InZnCsP$_2$ (110) (C2/m, monoclinic), 11.9 Å thick layer
functional: DFT-PBEsol
CBM depth below vacuum: 2.4 eV

Ni5Ge3 (P63/mcm), neutral Ni vacancy (8-fold site), 32-atom cell, Ni-rich
functional: DFT (r2SCAN)
energy of formation: 0.3 eV

Y2Pd3AgAl4 (C222), Pt substituting for Pd (4-fold site), 1 in 9
functional: DFT (r2SCAN)
cell length a: 5.924 angstrom
unit-cell edge length b: 5.937 angstrom
unit-cell parameter c: 10.63 angstrom
mean distance between the dopant and its 4 nearest neighbours: 2.531 angstrom
ΔV$_{atom}$/V$_{atom}$: -0.077 %

Mo$_2$La$_2$C$_3$ (010) (C2/m, monoclinic), 8.6 Å thick layer
functional: vdW-DF-cx
density of states within about 0.2 eV of the Fermi energy: 0.509 states/eV per atom

Zn$_6$AgZr$_2$ (P6/mmm, hexagonal)
functional: DFT (r2SCAN)
atomic volume: 17 Å^3/atom

Cs2MoOF5 (I4mm), (100) surface, 9.7 Å film
functional: DFT-PBEsol
specific surface energy: 0.1 J/m^2

A15 niobium-germanium, Sb substituting for Nb (Sb$_\text{Nb}$), 1 out of 24
functional: r²SCAN+SOC
density of states within about 0.4 eV of the Fermi energy: 0.782 states/eV per atom

InPd$_2$Mn (110) (Fm$\bar{3}$m, cubic), 6.7 Å thick layer
functional: DFT (r2SCAN)
magnetization M: 1.2 μ_B/atom

CoYSi (100) (P4/nmm, tetragonal), 3.9 Å thick layer
functional: r²SCAN+rVV10
density of states within about 0.2 eV of the Fermi energy: 0.729 states/eV per atom

Nb2CoSi2 (Immm)
functional: DFT (r2SCAN)
atomic volume: 14 Å^3/atom

W$_4$Ta$_3$ (101) (I4/mmm, tetragonal), 9.5 Å thick layer
functional: r²SCAN+SOC
density of states within about 0.2 eV of the Fermi energy: 0.849 states/eV per atom

CrSc$_2$SbO$_8$ (Cmmm, orthorhombic), neutral Sb antisite on the Sc site (Sb$_\text{Sc}$), 24 atoms per supercell
functional: hybrid DFT (HSE06)
remark: doubtful
calculated largest eigenvalue gap in the neighborhood of the Fermi level: 2.110 eV